Simulation summary

Task: estimate the DFT (r2SCAN) result for Y2AgAl [P4/mmm].
Answer: per-atom electron population of the occupied Y(4d) states 2.1, occupied Y 4d band centre relative to E_F -1.95 eV, per-atom electron population of the occupied Ag(4d) states 9.7, occupied Ag 4d band centre relative to E_F -5.14 eV, per-atom electron population of the occupied Al(3p) states 2.5 and occupied Al 3p band centre relative to E_F -1.87 eV

Q: What does DFT (r2SCAN) give for the Sc-Rh-In compound ScRh2In [Fm-3m]?
A: The per-atom electron population of the occupied In(5p) states is 2.2 and the occupied In 5p band centre relative to E_F is -3.52 eV.

Task: estimate the DFT (r2SCAN) result for K2Na2Sm4Nb2O13 [C2/c].
Answer: per-atom electron population of the occupied O(2p) states 4.9 and mean energy of the filled oxygen 2p states measured from the valence band edge -1.72 eV

Q: What does DFT (r2SCAN) give for strontium platinum indium silicide (SrPt2InSi) [P4/nmm]?
A: The per-atom electron population of the occupied Si(3p) states is 3.0 and the occupied Si 3p band centre relative to E_F is -4.17 eV.

Q: What does r2SCAN+rVV10 give for Ca2YMgTe4 [P2/m]?
A: The per-atom electron population of the occupied Y(4d) states is 2.2, the per-atom electron population of the occupied Te(5s) states is 1.8, the occupied Te 5s band centre relative to E_F is -12.59 eV, the per-atom electron population of the occupied Te(5p) states is 5.1 and the occupied Te 5p band centre relative to E_F is -4.17 eV.

Q: What does DFT (r2SCAN) give for sodium indium germanide (Na5InGe2) [P21/m]?
A: The per-atom electron population of the occupied Ge(4p) states is 3.6 and the mean energy of the filled germanium 4p states measured from the valence band edge is -1.21 eV.

Q: What does DFT (r2SCAN) give for the Y-Fe-Al compound Y2Fe5Al5 [Pmmm]?
A: The per-atom electron population of the occupied Y(4d) states is 2.3, the occupied Y 4d band centre relative to E_F is -2.06 eV, the per-atom electron population of the occupied Fe(3d) states is 6.8, the occupied Fe 3d band centre relative to E_F is -2.43 eV, the per-atom electron population of the occupied Al(3p) states is 2.4 and the occupied Al 3p band centre relative to E_F is -3.13 eV.

Q: What does DFT (r2SCAN) give for EuHBr [P4/nmm]?
A: The per-atom electron population of the occupied Br(4p) states is 5.3 and the mean energy of the filled bromine 4p states measured from the valence band edge is -5.14 eV.

Q: What does r2SCAN+rVV10 give for BaAg2SiTeS3 [Cm]?
A: The per-atom electron population of the occupied Ag(4d) states is 9.9, the mean energy of the filled silver 4d states measured from the valence band edge is -4.03 eV, the per-atom electron population of the occupied Ba(5p) states is 6.0, the mean energy of the filled barium 5p states measured from the valence band edge is -13.52 eV, the per-atom electron population of the occupied Si(3p) states is 2.3 and the per-atom electron population of the occupied Te(5s) states is 1.8.

Task: estimate the DFT (r2SCAN) result for scandium magnesium indium nitride (Sc2MgInN) [P4/mmm].
Answer: per-atom electron population of the occupied N(2p) states 4.5 and occupied N 2p band centre relative to E_F -4.17 eV

Task: estimate the r2SCAN+rVV10 result for Rb8As2Te [Immm].
Answer: per-atom electron population of the occupied Te(5s) states 1.8, mean energy of the filled tellurium 5s states measured from the valence band edge -10.50 eV, per-atom electron population of the occupied Te(5p) states 5.3 and mean energy of the filled tellurium 5p states measured from the valence band edge -2.21 eV

Task: estimate the r2SCAN+rVV10 result for potassium thallium chloride (K4TlCl5) [Immm].
Answer: per-atom electron population of the occupied K(3p) states 6.0, mean energy of the filled potassium 3p states measured from the valence band edge -12.08 eV, per-atom electron population of the occupied Tl(6s) states 1.9, mean energy of the filled thallium 6s states measured from the valence band edge -3.19 eV, per-atom electron population of the occupied Tl(6p) states 0.8 and per-atom electron population of the occupied Cl(3p) states 5.7